With DFT (r2SCAN), we obtain for Ga2Nb3Ti (space group Cmmm) an atomic volume of 16.6 Å³/atom. Calculations on Li3PaU2S6 (space group C2/m) with hybrid DFT (HSE06) yield a theoretical Eg of 0.00 eV.